## cubic ZnPdRhZr (F-43m)
DFT-r2SCAN results
states at the Fermi level: 0.63 per eV per atom

## rhombohedral AlNi₄Si₃ (R3)
DFT-r2SCAN results
states at the Fermi level: 0.24 per eV per atom

## Sr3CaIr (C2/c)
r2SCAN+rVV10 results
states at the Fermi level: 0.55 per eV per atom

## orthorhombic AlY₂S (Cmcm)
DFT-r2SCAN results
states at the Fermi level: 0.51 per eV per atom